Computed values

DFT-LDA gives tetragonal magnesium metastannate [No. 99] a calculated band gap of 1.38 eV. As measured, MgSnO3 (phase not stated) has an optical gap of 3.38 eV (film, direct allowed, spray-deposited from 1:1 Mg:Sn solution, annealed at 500 C, Tauc plot).

DFT (PBE) predicts that Sc5InN6 [P2/m] (+2% uniaxial strain along [010], other dimensions held) has a mean distance to the nearest neighbour of 2.253 Å, a shortest distance from N to its first shell of neighbours of 2.214 Å and a longest distance from N to its first shell of neighbours of 2.345 Å.

optB88-vdW predicts that B2 MgY [Pm-3m] has a density of states within about 0.2 eV of the Fermi level of 1.284 states/eV per atom and a mean Fermi velocity of 3.111 10⁵ m/s.

DFT (PBEsol) gives rhombohedral Ga$_{4}$Fe$_{6}$Li [No. 166] (-4.5% biaxial strain in the (0001) plane, other dimensions held) a density of states within about 0.4 eV of the Fermi level of 0.565 states/eV per atom, a spin polarisation near the Fermi level of -14.33 %, a largest spin moment on one atom of 1.836 μB and a mean in-plane stress, positive in tension of -24.48 GPa.